Simulation summary

## gaseous RuCl2(CO)2, name: dicarbonyldichlororuthenium
ωB97M-V//ωB97X-D3(BJ) results
energy change of the anion on relaxation from the neutral geometry: -1.17 eV

## non-crystalline HfO$_2$ with 6.7 surface OH groups per square nanometer, tetrakis(tert-butoxo)hafnium adsorbed on a full inhibitor layer of bis(dimethylamino)dimethylsilane (bound by SiMe2(NMe2)2 + H* → SiC4H12N* + C2H7N; 1.7 per nm²), less one molecule per cell,, in-plane cell area 1.19 nm²
transition-state theory on ωB97M-V//r2SCAN+rVV10 results
remark: not checked against measurements; crowded by its periodic images; one patch of a glass that a learned potential made; with estimated vibrations
activation energy for molecular desorption from the Arrhenius equation at 250 °C: 1.52 eV
decadic logarithm of the molecular desorption rate constant in s⁻¹ at 150 °C: 2.8
decadic logarithm of the molecular desorption rate constant in s⁻¹ at 250 °C: 6.2
decadic logarithm of the molecular desorption rate constant in s⁻¹ at 350 °C: 8.6

## a-InGaZnO$_4$ obtained at a quenching rate of 3 K ps⁻¹, In atom (with a share of the trapped electrons; neighbours O at 2.10, 2.25, 2.42 and 2.45 Å; nearest metal Ga at 2.66 Å; 3.48 Å from the defect) at interstitial H (charge -1; as a hydroxyl; nearest metals Ga at 2.4 Å, Zn at 2.5 Å, Zn at 2.9 Å, Zn at 2.9 Å and Ga at 3.1 Å)
r2SCAN results
remark: not checked against measurements; a learned potential made the glass; metals trap two of the electrons, and in HSE06 such forms are almost never as stable as charge +1; without the cell's charged background, about 0.2 eV higher per unit of positive charge; with the core hole its sign may differ
In 1s XPS binding energy shift (initial-state approximation) referenced to the mean of all In sites in the defect-free film: 0.15 eV
initial-state In 1s core-level binding energy shift relative to the same atom in the defect-free structure: 0.00 eV

## polar Pca2₁ ZrO$_2$ with cation-site fractions of 3.12% Y and 3.12% Nb, no applied stress, one quasirandom Zr$_{30}$YNbO$_{64}$ supercell, single-domain homogeneous reversal, Pbcm-mediated, O crossing from one side of the cation planes to the other
r2SCAN+rVV10 results
V$_{TS}$ per cation: 33.12 Å³
computed E$_g$ (at the transition state): 3.8 eV

## gas-phase dissociative ionization e⁻ + Si(nPr) → Si + nPr⁺ (rearranged) + 2 e⁻
CCSD(T)//ωB97X-D3(BJ) results
remark: not checked against measurements
thermochemical threshold at 0 K: 10.09 eV

## surface-bound CH$_3$CHCH$_2$ on silicon-terminated C54-TiSi$_2$(111)
optB88-vdW//rev-vdW-DF2 results
remark: the same calculation in rev-vdW-DF2 missed its lab check
ΔE$_{ads}$ (negative for stable adsorption): -0.74 eV
E$_f$ (vs. CH$_4$(g), H$_2$(g)): 2.06 eV

## gas-phase bond fission of InHI yielding InI + H
PBE0-D3(BJ)//ωB97X-D3(BJ) results
remark: not checked against measurements
ΔE$_{diss}$(0 K): 0.86 eV

## wurtzite-type AlN with lanthanum substituted on 16.7% of the cation sites, (0001) film, biaxial strain ε = +3%, one quasi-random cation arrangement in an Al$_{40}$La$_8$N$_{48}$ cell
PBEsol results
remark: not checked against measurements
κ$_⊥$ (static, perpendicular to c, fixed strain): 12.58
ε$_{33}$^S (static): 14.74